cubic palladium (Pd) [Fm-3m, no. 225], I–vacancy complex, I next to 12 Pd by r²SCAN (remark: not checked against measurements; run without spin, though r2SCAN would give the crystal moments; the small cell strains the interstitial, raising its energy) → binding energy of interstitial I to the vacancy (positive if they attract, without zero-point energy) 4.81 eV, binding energy of interstitial I to the vacancy (positive if they attract, with zero-point energy) 4.83 eV
tetragonal titanium trialuminide (TiAl3) [I4/mmm, no. 139], I bound to the Ti vacancy, I next to 3 Ti and 9 Al, one Al atom moved from its own site to a site of Ti by r2SCAN+rVV10 on rescaled r2SCAN geometries (remark: not checked against measurements; the lowest interstitial has a host atom off its site, which may take a high barrier to reach; a lower, broken-up form of the interstitial isn't counted) → binding energy of interstitial I to the vacancy (positive if they attract, without zero-point energy) 3.23 eV, binding energy of interstitial I to the vacancy (positive if they attract, with zero-point energy from r2SCAN) 3.23 eV
tetragonal dititanium nitride (Ti2N) [P42/mnm, no. 136], I bound to the Ti vacancy, I next to 8 Ti and 2 N, host N displaced off the lattice sites by PBEsol on rescaled r2SCAN geometries (remark: not checked against measurements; the lowest interstitial has a host atom off its site, which may take a high barrier to reach; in the undisturbed crystal it would dissolve less, bind to vacancies more strongly and perhaps move faster; the small cell strains the interstitial, raising its energy) → binding energy of interstitial I to the vacancy (positive if they attract, without zero-point energy) 5.57 eV, binding energy of interstitial I to the vacancy (positive if they attract, with zero-point energy from r2SCAN) 5.58 eV
cubic cobalt monosilicide (CoSi) [P213, no. 198], I bound to the Co vacancy, I next to 6 Co and 7 Si, one Si atom moved from its own site to a site of Co by r²SCAN (remark: not checked against measurements; the small cell strains the interstitial, raising its energy) → binding energy of interstitial I to the vacancy (positive if they attract, without zero-point energy) 3.56 eV, binding energy of interstitial I to the vacancy (positive if they attract, with zero-point energy) 3.56 eV